Computed values

| Compound | Symmetry | Method | Ionisation energy of a hydrogen-like donor [meV] | Hydrogenic donor radius [angstrom] | Total (electronic + ionic) dielectric constant ε0 for screening of a point charge |
|---|---|---|---|---|---|
| YAg5Te4 | P-1, No. 2 | r2SCAN+rVV10 | 7.2 | 50.3 | 20.0 |